When the recoil ejection of O from the surface of rearranged form of bare monoclinic ZrO2(001) (kick along the outward normal to the O atom, which has 2 O-Zr bonds to the surface and is outermost, 1.07 nm² cell at 0 K) is calculated with PBEsol on r²SCAN geometries (remark: not checked against measurements), the frozen-atom removal energy (to take neutral O far away with every atom frozen) is 9.79 eV.

We ran PBEsol on r²SCAN geometries on the recoil ejection of H from the surface of initially clean asymmetric-dimer Ge(100)-p(2×2) with HCl added to a coverage of 4.7 × 10¹⁴ cm⁻² (hydrogen at a depth of 0.50 Å from the slab's highest atom, attached through 1 H–Ge bond, recoiling perpendicularly outward, 0 K, 1.28 nm² cell) (remark: the same calculation in r2SCAN missed its lab check on differences between elements' cohesive energies) and found that its frozen-atom removal energy (to take neutral H far away with every atom frozen) is 3.24 eV.

When the recoil ejection of H from the surface of Si(111), with one H on each top Si atom (kick 50° from the outward normal at a random open azimuth to the H atom, which has 1 H-Si bond to the surface and is outermost, 1.15 nm² cell at 0 K) is calculated with RPBE on r²SCAN geometries (remark: the same calculation in r2SCAN missed its lab check on differences between elements' cohesive energies), the frozen-atom removal energy (to take neutral H far away with every atom frozen) is 3.36 eV.

We ran r²SCAN+rVV10 on r²SCAN geometries on the recoil ejection of Br from the surface of Br-modified Al(111) (4.8 Br nm⁻² added to the bare surface) (0.83 nm² slab at 0 K, outermost Br launched along the outward normal, 1 bond to substrate Al) (remark: the same calculation in r2SCAN missed its lab check on differences between elements' cohesive energies) and found that its frozen-atom removal energy (to take neutral Br far away with every atom frozen) is 4.12 eV.

We ran r²SCAN on the recoil ejection of OSiF2(OH) from the surface of rearranged amorphous SiO2 with free OH, then modified by adding 5.5 HF per nm² (surface-normal impulse toward the vacuum on all of OSiF2(OH), linked to the slab by 1 O–Si bond, its O located 2.54 Å below the uppermost atom, 1.45 nm² cell at 0 K) (remark: not checked against measurements; a learned potential made the glass) and found that its frozen-atom removal energy (to take neutral OSiF2(OH) far away with every atom frozen) is 7.58 eV.

We ran PBEsol on r²SCAN geometries on the recoil ejection of Hf from the surface of bare (001)-oriented monoclinic HfO2, reconstructed (recoil of an Hf lying 0.92 Å below the topmost atom (5 Hf-O bonds to the surface) at 50° to the outward normal, random open azimuth, 1.06 nm² supercell at 0 K) (remark: not checked against measurements) and found that its frozen-atom removal energy (to take neutral Hf far away with every atom frozen) is 23.49 eV.

When the recoil ejection of W from the surface of W(110), with half a layer of O in threefold hollows (2×1) (kick along the outward normal to the W atom, which has 10 W-W and 2 W-O bonds to the surface and lies 1.14 Å below the highest atom, 1.13 nm² cell at 0 K) is calculated with r²SCAN (remark: this method missed its lab check on differences between elements' cohesive energies; the free atom's calculated spin isn't the real one's), the frozen-atom removal energy (to take neutral W far away with every atom frozen) is 11.38 eV.

When the recoil ejection of TiO2 from the surface of initially bare TiN(100), then modified (N replaced by 2 O: 1.4 per nm²) (kick along the outward normal to the group TiO2 as a whole with ligands that it shared with its neighbours, which has 4 Ti-N and 4 O-Ti bonds to the surface and whose Ti lies 1.65 Å below the highest atom, 0.71 nm² cell at 0 K) is calculated with r²SCAN (remark: not checked against measurements), the frozen-atom removal energy (to take neutral TiO2 far away with every atom frozen) is 11.78 eV.